Relaxed structures from a DFT study of NF3 adsorbed on hydroxylated wurtzite ZnO(0001), with 5.6 bridging OH per nm²

They can include metastable forms and reference structures, such as a clean host or a free molecule. Learned potentials proposed many of the starting structures, and made any amorphous part.

A slab (F3H12NO54Zn48), relaxed in r2SCAN+rVV10 with the first 54 atoms held:
118
Lattice="11.174 0 0 -5.587 9.677 0 0 0 29" pbc="T T F"
H 0.863 1.576 5
H 6.45 1.576 5
H 0.863 4.802 5
H 6.45 4.801 5
H 0.863 8.027 5
H 6.45 8.027 5
O 0.86 1.577 5.964
O 6.447 1.577 5.964
O 3.672 3.197 5.997
O 9.259 3.197 5.997
O 0.86 4.803 5.964
O 6.447 4.803 5.964
O -1.915 6.423 5.997
O 3.672 6.423 5.997
O 0.86 8.028 5.964
O 6.447 8.029 5.964
O -1.915 9.648 5.997
O 3.672 9.649 5.997
Zn 4.475 1.585 6.592
Zn 10.062 1.585 6.592
Zn 1.898 3.19 6.626
Zn 7.486 3.19 6.626
Zn -1.112 4.81 6.592
Zn 4.475 4.81 6.592
Zn -3.688 6.416 6.626
Zn 1.899 6.416 6.626
Zn -1.112 8.036 6.592
Zn 4.475 8.036 6.592
Zn -3.688 9.642 6.626
Zn 1.898 9.642 6.626
O 4.606 1.587 8.586
O 10.193 1.587 8.586
O 1.752 3.179 8.559
O 7.339 3.179 8.559
O -0.981 4.812 8.586
O 4.606 4.812 8.586
O 1.752 6.405 8.559
O 7.339 6.405 8.559
O -0.981 8.038 8.586
O 4.606 8.038 8.586
O -3.836 9.63 8.559
O 1.752 9.63 8.559
Zn 3.638 3.2 9.166
Zn 9.225 3.2 9.166
Zn -1.949 6.425 9.166
Zn 3.638 6.425 9.166
Zn -1.949 9.651 9.166
Zn 3.638 9.651 9.166
Zn 0.864 1.565 9.272
Zn 6.451 1.565 9.272
Zn 0.864 4.791 9.272
Zn 6.451 4.79 9.272
Zn 0.864 8.016 9.272
Zn 6.451 8.016 9.272
O 3.578 3.192 11.129
O 9.169 3.193 11.126
O -2.004 6.416 11.127
O 3.582 6.418 11.127
O -2.007 9.643 11.127
O 3.58 9.642 11.125
O 0.889 1.575 11.23
O 6.473 1.574 11.23
O 0.889 4.801 11.232
O 6.472 4.8 11.229
O 0.887 8.026 11.23
O 6.475 8.026 11.229
Zn 4.556 1.579 11.674
Zn 10.144 1.579 11.67
Zn -1.029 4.804 11.677
Zn 4.555 4.805 11.676
Zn -1.03 8.031 11.676
Zn 4.558 8.032 11.674
Zn 1.777 3.187 11.964
Zn 7.367 3.187 11.956
Zn 1.781 6.415 11.958
Zn 7.368 6.412 11.955
Zn -3.807 9.639 11.959
Zn 1.78 9.639 11.958
O 4.532 1.575 13.6
O 10.119 1.572 13.593
O -1.048 4.798 13.603
O 4.529 4.803 13.603
O -1.053 8.028 13.602
O 4.537 8.031 13.599
O 1.79 3.189 13.978
O 7.383 3.189 13.962
O 1.801 6.422 13.968
O 7.389 6.411 13.96
O -3.791 9.639 13.968
O 1.796 9.643 13.966
Zn 3.713 3.186 14.3
Zn 9.3 3.184 14.305
Zn -1.87 6.413 14.305
Zn 3.719 6.421 14.305
Zn -1.874 9.639 14.308
Zn 3.712 9.641 14.305
Zn 0.666 1.571 14.571
Zn 6.261 1.579 14.566
Zn 0.678 4.81 14.561
Zn 6.263 4.802 14.564
Zn 0.674 8.033 14.568
Zn 6.265 8.026 14.566
O -0.344 3.164 15.709
O 5.276 3.194 15.693
O -0.311 6.416 15.699
O 5.291 6.423 15.688
O -0.312 9.642 15.697
O 5.271 9.643 15.698
H -0.539 3.116 16.648
H 5.144 3.19 16.645
H -0.463 6.407 16.648
H 5.157 6.423 16.639
H -0.443 9.636 16.649
H 5.14 9.652 16.649
N 1.989 4.489 17.044
F 2.427 3.201 17.273
F 3.041 5.236 17.55
F 1.043 4.643 18.043

A slab (F3H12NO54Zn48), relaxed in r2SCAN+rVV10 with the first 54 atoms held:
118
Lattice="11.174 0 0 -5.587 9.677 0 0 0 29" pbc="T T F"
H 0.863 1.576 5
H 6.45 1.576 5
H 0.863 4.802 5
H 6.45 4.801 5
H 0.863 8.027 5
H 6.45 8.027 5
O 0.86 1.577 5.964
O 6.447 1.577 5.964
O 3.672 3.197 5.997
O 9.259 3.197 5.997
O 0.86 4.803 5.964
O 6.447 4.803 5.964
O -1.915 6.423 5.997
O 3.672 6.423 5.997
O 0.86 8.028 5.964
O 6.447 8.029 5.964
O -1.915 9.648 5.997
O 3.672 9.649 5.997
Zn 4.475 1.585 6.592
Zn 10.062 1.585 6.592
Zn 1.898 3.19 6.626
Zn 7.486 3.19 6.626
Zn -1.112 4.81 6.592
Zn 4.475 4.81 6.592
Zn -3.688 6.416 6.626
Zn 1.899 6.416 6.626
Zn -1.112 8.036 6.592
Zn 4.475 8.036 6.592
Zn -3.688 9.642 6.626
Zn 1.898 9.642 6.626
O 4.606 1.587 8.586
O 10.193 1.587 8.586
O 1.752 3.179 8.559
O 7.339 3.179 8.559
O -0.981 4.812 8.586
O 4.606 4.812 8.586
O 1.752 6.405 8.559
O 7.339 6.405 8.559
O -0.981 8.038 8.586
O 4.606 8.038 8.586
O -3.836 9.63 8.559
O 1.752 9.63 8.559
Zn 3.638 3.2 9.166
Zn 9.225 3.2 9.166
Zn -1.949 6.425 9.166
Zn 3.638 6.425 9.166
Zn -1.949 9.651 9.166
Zn 3.638 9.651 9.166
Zn 0.864 1.565 9.272
Zn 6.451 1.565 9.272
Zn 0.864 4.791 9.272
Zn 6.451 4.79 9.272
Zn 0.864 8.016 9.272
Zn 6.451 8.016 9.272
O 3.58 3.193 11.128
O 9.17 3.192 11.126
O -2.007 6.419 11.126
O 3.58 6.418 11.126
O -2.008 9.644 11.128
O 3.583 9.646 11.126
O 0.89 1.575 11.233
O 6.472 1.575 11.229
O 0.888 4.801 11.23
O 6.474 4.801 11.229
O 0.886 8.026 11.229
O 6.475 8.027 11.23
Zn 4.555 1.58 11.677
Zn 10.146 1.58 11.678
Zn -1.03 4.807 11.673
Zn 4.557 4.807 11.674
Zn -1.031 8.031 11.674
Zn 4.557 8.031 11.671
Zn 1.78 3.19 11.962
Zn 7.368 3.188 11.954
Zn 1.779 6.414 11.958
Zn 7.367 6.414 11.959
Zn -3.808 9.638 11.963
Zn 1.781 9.639 11.954
O 4.529 1.579 13.604
O 10.125 1.578 13.605
O -1.054 4.808 13.597
O 4.534 4.806 13.6
O -1.054 8.029 13.6
O 4.533 8.025 13.595
O 1.796 3.194 13.974
O 7.387 3.188 13.959
O 1.795 6.417 13.967
O 7.382 6.414 13.967
O -3.794 9.638 13.977
O 1.798 9.642 13.959
Zn 3.717 3.196 14.305
Zn 9.302 3.194 14.304
Zn -1.875 6.417 14.307
Zn 3.712 6.417 14.306
Zn -1.872 9.639 14.305
Zn 3.713 9.639 14.304
Zn 0.676 1.579 14.561
Zn 6.265 1.578 14.562
Zn 0.67 4.809 14.57
Zn 6.264 4.8 14.566
Zn 0.675 8.032 14.566
Zn 6.254 8.022 14.571
O -0.328 3.209 15.703
O 5.291 3.195 15.689
O -0.315 6.421 15.698
O 5.271 6.415 15.698
O -0.301 9.644 15.691
O 5.25 9.619 15.706
H -0.503 3.228 16.647
H 5.16 3.196 16.641
H -0.445 6.418 16.649
H 5.141 6.423 16.649
H -0.432 9.643 16.643
H 5.064 9.588 16.648
N 1.891 1.517 17.028
F 2.608 0.386 17.369
F 2.749 2.528 17.422
F 0.942 1.555 18.034

A slab (F3H12NO54Zn48), relaxed in r2SCAN+rVV10 with the first 54 atoms held:
118
Lattice="11.174 0 0 -5.587 9.677 0 0 0 29" pbc="T T F"
H 0.863 1.576 5
H 6.45 1.576 5
H 0.863 4.802 5
H 6.45 4.801 5
H 0.863 8.027 5
H 6.45 8.027 5
O 0.86 1.577 5.964
O 6.447 1.577 5.964
O 3.672 3.197 5.997
O 9.259 3.197 5.997
O 0.86 4.803 5.964
O 6.447 4.803 5.964
O -1.915 6.423 5.997
O 3.672 6.423 5.997
O 0.86 8.028 5.964
O 6.447 8.029 5.964
O -1.915 9.648 5.997
O 3.672 9.649 5.997
Zn 4.475 1.585 6.592
Zn 10.062 1.585 6.592
Zn 1.898 3.19 6.626
Zn 7.486 3.19 6.626
Zn -1.112 4.81 6.592
Zn 4.475 4.81 6.592
Zn -3.688 6.416 6.626
Zn 1.899 6.416 6.626
Zn -1.112 8.036 6.592
Zn 4.475 8.036 6.592
Zn -3.688 9.642 6.626
Zn 1.898 9.642 6.626
O 4.606 1.587 8.586
O 10.193 1.587 8.586
O 1.752 3.179 8.559
O 7.339 3.179 8.559
O -0.981 4.812 8.586
O 4.606 4.812 8.586
O 1.752 6.405 8.559
O 7.339 6.405 8.559
O -0.981 8.038 8.586
O 4.606 8.038 8.586
O -3.836 9.63 8.559
O 1.752 9.63 8.559
Zn 3.638 3.2 9.166
Zn 9.225 3.2 9.166
Zn -1.949 6.425 9.166
Zn 3.638 6.425 9.166
Zn -1.949 9.651 9.166
Zn 3.638 9.651 9.166
Zn 0.864 1.565 9.272
Zn 6.451 1.565 9.272
Zn 0.864 4.791 9.272
Zn 6.451 4.79 9.272
Zn 0.864 8.016 9.272
Zn 6.451 8.016 9.272
O 3.581 3.194 11.127
O 9.166 3.194 11.127
O -2.006 6.418 11.127
O 3.579 6.418 11.127
O -2.007 9.644 11.128
O 3.583 9.644 11.126
O 0.887 1.576 11.23
O 6.473 1.575 11.23
O 0.887 4.801 11.231
O 6.473 4.8 11.231
O 0.886 8.025 11.23
O 6.474 8.024 11.23
Zn 4.556 1.581 11.675
Zn 10.143 1.581 11.674
Zn -1.031 4.806 11.677
Zn 4.556 4.806 11.677
Zn -1.031 8.031 11.675
Zn 4.556 8.031 11.674
Zn 1.781 3.189 11.958
Zn 7.365 3.187 11.96
Zn 1.779 6.414 11.96
Zn 7.368 6.412 11.957
Zn -3.811 9.639 11.958
Zn 1.781 9.639 11.954
O 4.532 1.581 13.602
O 10.12 1.582 13.6
O -1.054 4.805 13.603
O 4.532 4.806 13.603
O -1.055 8.029 13.602
O 4.533 8.028 13.6
O 1.798 3.192 13.967
O 7.381 3.188 13.97
O 1.794 6.416 13.97
O 7.385 6.412 13.966
O -3.797 9.64 13.965
O 1.802 9.641 13.957
Zn 3.713 3.193 14.311
Zn 9.299 3.192 14.307
Zn -1.874 6.417 14.311
Zn 3.712 6.418 14.307
Zn -1.872 9.643 14.293
Zn 3.717 9.644 14.304
Zn 0.673 1.582 14.56
Zn 6.263 1.573 14.568
Zn 0.673 4.804 14.569
Zn 6.26 4.802 14.569
Zn 0.676 8.033 14.568
Zn 6.261 8.024 14.56
O -0.31 3.192 15.697
O 5.267 3.192 15.701
O -0.32 6.42 15.701
O 5.277 6.42 15.697
O -0.287 9.644 15.689
O 5.263 9.646 15.706
H -0.441 3.194 16.649
H 5.148 6.424 16.649
H -0.412 9.647 16.642
H 5.079 9.652 16.649
H 5.132 3.194 16.652
H -0.455 6.426 16.652
F 2.472 1.048 16.907
F -3.118 8.575 16.91
N -3.518 9.651 17.678
F -2.545 9.652 18.67

A slab (F3H12NO54Zn48), relaxed in r2SCAN+rVV10 with the first 54 atoms held:
118
Lattice="11.174 0 0 -5.587 9.677 0 0 0 29" pbc="T T F"
H 0.863 1.576 5
H 6.45 1.576 5
H 0.863 4.802 5
H 6.45 4.801 5
H 0.863 8.027 5
H 6.45 8.027 5
O 0.86 1.577 5.964
O 6.447 1.577 5.964
O 3.672 3.197 5.997
O 9.259 3.197 5.997
O 0.86 4.803 5.964
O 6.447 4.803 5.964
O -1.915 6.423 5.997
O 3.672 6.423 5.997
O 0.86 8.028 5.964
O 6.447 8.029 5.964
O -1.915 9.648 5.997
O 3.672 9.649 5.997
Zn 4.475 1.585 6.592
Zn 10.062 1.585 6.592
Zn 1.898 3.19 6.626
Zn 7.486 3.19 6.626
Zn -1.112 4.81 6.592
Zn 4.475 4.81 6.592
Zn -3.688 6.416 6.626
Zn 1.899 6.416 6.626
Zn -1.112 8.036 6.592
Zn 4.475 8.036 6.592
Zn -3.688 9.642 6.626
Zn 1.898 9.642 6.626
O 4.606 1.587 8.586
O 10.193 1.587 8.586
O 1.752 3.179 8.559
O 7.339 3.179 8.559
O -0.981 4.812 8.586
O 4.606 4.812 8.586
O 1.752 6.405 8.559
O 7.339 6.405 8.559
O -0.981 8.038 8.586
O 4.606 8.038 8.586
O -3.836 9.63 8.559
O 1.752 9.63 8.559
Zn 3.638 3.2 9.166
Zn 9.225 3.2 9.166
Zn -1.949 6.425 9.166
Zn 3.638 6.425 9.166
Zn -1.949 9.651 9.166
Zn 3.638 9.651 9.166
Zn 0.864 1.565 9.272
Zn 6.451 1.565 9.272
Zn 0.864 4.791 9.272
Zn 6.451 4.79 9.272
Zn 0.864 8.016 9.272
Zn 6.451 8.016 9.272
O 3.612 3.149 11.132
O 9.18 3.242 11.15
O -1.967 6.476 11.131
O -1.981 9.629 11.124
O 3.638 9.627 11.132
O 0.831 1.582 11.184
O 6.505 1.59 11.237
O 0.856 4.814 11.231
O 6.436 4.795 11.236
O 3.612 6.374 11.163
O 6.441 8.037 11.189
O 0.893 8.01 11.255
Zn 4.581 1.536 11.72
Zn 10.124 1.603 11.725
Zn 1.768 3.163 11.838
Zn 4.54 4.751 11.781
Zn -1.051 4.862 11.756
Zn 7.37 6.444 11.847
Zn 4.571 8.003 11.764
Zn -1.018 8.064 11.813
Zn 7.381 3.221 11.948
Zn 1.805 6.387 11.942
Zn 1.831 9.636 11.878
Zn -3.823 9.653 11.867
O 4.665 1.443 13.649
O 10.035 1.661 13.649
O -1.096 4.994 13.704
O 4.559 7.94 13.695
O 1.686 0.067 13.776
O 1.732 3.139 13.789
O 4.494 4.582 13.75
O 7.338 6.464 13.784
O -0.941 8.14 13.772
O 1.912 9.637 13.883
O 7.366 3.279 14.014
O 1.821 6.314 14.003
Zn 3.585 2.936 14.284
Zn 3.821 9.622 14.338
Zn 6.465 1.56 14.366
Zn -1.859 3.313 14.375
Zn 0.719 4.694 14.395
Zn 6.33 4.934 14.424
Zn 3.776 6.312 14.4
Zn -2.007 6.628 14.408
Zn 0.906 8.029 14.369
Zn -2.08 9.665 14.476
Zn 0.664 1.587 14.569
Zn 6.406 8.093 14.666
O -0.222 3.297 15.661
O 5.372 6.236 15.713
F -2.907 8.168 15.706
O 5.339 9.673 15.694
F 3.345 1.676 15.868
O 5.928 1.2 16.32
O -0.913 6.376 16.312
F 0.675 8.233 16.335
H 4.956 1.374 16.357
H 6.044 0.237 16.495
H -0.284 7.168 16.528
H -0.269 3.376 16.618
H 10.831 0.009 16.65
H 5.325 6.1 16.663
O -2.611 5.385 17.136
N -1.738 6.116 17.425

A slab (H12O54Zn48), relaxed in r2SCAN+rVV10 with the first 54 atoms held:
114
Lattice="11.174 0 0 -5.587 9.677 0 0 0 29" pbc="T T F"
H 0.863 1.576 5
H 6.45 1.576 5
H 0.863 4.802 5
H 6.45 4.801 5
H 0.863 8.027 5
H 6.45 8.027 5
O 0.86 1.577 5.964
O 6.447 1.577 5.964
O 3.672 3.197 5.997
O 9.259 3.197 5.997
O 0.86 4.803 5.964
O 6.447 4.803 5.964
O -1.915 6.423 5.997
O 3.672 6.423 5.997
O 0.86 8.028 5.964
O 6.447 8.029 5.964
O -1.915 9.648 5.997
O 3.672 9.649 5.997
Zn 4.475 1.585 6.592
Zn 10.062 1.585 6.592
Zn 1.898 3.19 6.626
Zn 7.486 3.19 6.626
Zn -1.112 4.81 6.592
Zn 4.475 4.81 6.592
Zn -3.688 6.416 6.626
Zn 1.899 6.416 6.626
Zn -1.112 8.036 6.592
Zn 4.475 8.036 6.592
Zn -3.688 9.642 6.626
Zn 1.898 9.642 6.626
O 4.606 1.587 8.586
O 10.193 1.587 8.586
O 1.752 3.179 8.559
O 7.339 3.179 8.559
O -0.981 4.812 8.586
O 4.606 4.812 8.586
O 1.752 6.405 8.559
O 7.339 6.405 8.559
O -0.981 8.038 8.586
O 4.606 8.038 8.586
O -3.836 9.63 8.559
O 1.752 9.63 8.559
Zn 3.638 3.2 9.166
Zn 9.225 3.2 9.166
Zn -1.949 6.425 9.166
Zn 3.638 6.425 9.166
Zn -1.949 9.651 9.166
Zn 3.638 9.651 9.166
Zn 0.864 1.565 9.272
Zn 6.451 1.565 9.272
Zn 0.864 4.791 9.272
Zn 6.451 4.79 9.272
Zn 0.864 8.016 9.272
Zn 6.451 8.016 9.272
O 9.177 3.177 11.106
O -1.984 6.385 11.119
O 3.564 6.408 11.14
O 3.616 9.631 11.121
O 0.864 1.557 11.215
O 6.483 1.58 11.236
O 3.609 3.138 11.18
O 0.847 4.823 11.226
O 6.447 4.87 11.211
O 0.89 7.999 11.222
O 6.477 8.077 11.226
O -1.964 9.662 11.153
Zn 10.129 1.585 11.736
Zn 4.546 4.809 11.669
Zn -1.031 8.004 11.671
Zn 4.563 8.014 11.698
Zn 4.616 1.536 11.798
Zn -1.058 4.768 11.779
Zn 1.713 3.193 11.868
Zn 7.381 3.249 11.876
Zn 7.396 6.473 11.907
Zn 1.808 9.614 11.879
Zn 1.766 6.394 11.997
Zn -3.775 9.671 11.974
O 4.497 4.735 13.628
O -1.052 7.951 13.581
O 4.539 7.952 13.629
O 10.103 1.554 13.65
O -1.161 4.657 13.685
O 4.719 1.56 13.849
O 1.738 3.199 13.848
O 7.272 3.396 13.809
O -3.772 6.573 13.896
O 1.83 9.562 13.862
O 1.894 0.05 13.971
Zn 3.606 3.095 13.959
O 1.761 6.371 14.03
Zn 3.735 9.599 14.32
Zn 6.631 1.624 14.441
Zn 6.318 4.987 14.361
Zn -1.882 6.349 14.379
Zn 3.689 6.364 14.37
Zn -1.785 9.555 14.426
Zn 0.706 8.02 14.456
Zn 6.308 8.116 14.527
Zn 0.686 1.591 14.579
Zn 9.2 3.078 14.586
Zn 0.574 4.763 14.667
O 5.291 6.218 15.686
O 5.326 9.527 15.692
O -0.106 3.099 15.754
O 7.961 2.046 15.878
O -0.6 6.071 15.853
O -0.438 9.029 15.861
H -0.448 6.846 16.406
H 8.329 1.419 16.505
H -0.093 9.666 16.494
H 5.233 6.046 16.63
H 5.267 9.428 16.645
H -0.195 3.161 16.708
